Simulation summary

- formation of NH2NH* and H* from N2H4* on the Mo(110) slab with EtCp preadsorbed at a surface density of 2.3 nm⁻², lateral cell area: 1.75 nm²: RPBE//rev-vdW-DF2 (remark: the clean surface's cell may differ in width) transition-state energy relative to that on the clean surface, both referenced to the gas phase 1.05 eV
- HCOOH* → CHOH* + O* step on the (0001) facet of Ru precovered with 1.3 hfac per nm², 1.59 nm² cell, hfac: hexafluoroacetylacetonate: optB88-vdW//rev-vdW-DF2 (remark: the same calculation in rev-vdW-DF2 missed its lab check on clean surfaces' barriers; the clean surface's cell may differ in width) transition-state energy relative to that on the clean surface, both referenced to the gas phase -0.03 eV
- reaction CH3OH* → CH3* + OH* on Rh(111) precovered with 1.3 hfac per nm², 1.57 nm² cell, hfac: hexafluoroacetylacetonate: RPBE//rev-vdW-DF2 (remark: the barrier may be too high, as the path starts above the reactants' lowest state; the clean surface's cell may differ in width) transition-state energy relative to that on the clean surface, both referenced to the gas phase -0.13 eV
- reaction Ir(C2H4)2(acac)* → Ir(C2H4)2* + acac* on Ir(211) precovered with 7.7 NH per nm², 1.82 nm² cell, acac: acetylacetonate: rev-vdW-DF2 (remark: this method missed its lab check on clean surfaces' barriers; the barrier may be far too high, as the path may not begin at the reactant's lowest pose; DFT didn't follow the whole path; it binds differently on the clean surface) transition-state energy relative to that on the clean surface, both referenced to the gas phase 2.73 eV